DFT (PBEsol) predicts that cubic In₂Na in Fd3̄m, no. 227 has an average volume per atom of 27.1 Å³ per atom.

optB88-vdW gives rhombohedral InNaS₂ in R3̄m, no. 166 a hole eff. mass (directional harmonic avg.) of 0.812 m_0.